Ac4N2O2BrCl in C222
functional: r2SCAN
remark: doubtful: the cell and its end members may not have kept one structure
energy of mixing from Ac2NOBr and Ac2NOCl in the I-4m2 structure: 1.301 meV/atom